aqueous [Au(CH3N5)2(OH)2]⁺ (square planar, singlet, ligand bound by 2 ring N, protonated at ring N ×2; ligand, in any protonation state: 5-aminotetrazolate) was studied in B3LYP-D4/C-PCM with no outer waters, where its max. harmonic vib. freq. equals 3756 cm^-1.

Within B3LYP-D4/C-PCM with no outer waters, aqueous [Ni(NH3)5(H2O)]³⁺ (octahedral, doublet) is found to have a max. harmonic vib. freq. of 3815 cm^-1.

Within B3LYP-D4/C-PCM with no outer waters, aqueous [Bi(C4H3O6)(H2O)3] (roughly octahedral, singlet, ligand bound by 1 alcohol O and 2 carboxyl O, protonated at alcohol O; ligand, in any protonation state: L-tartrate) is found to have a max. harmonic vib. freq. of 3832 cm^-1.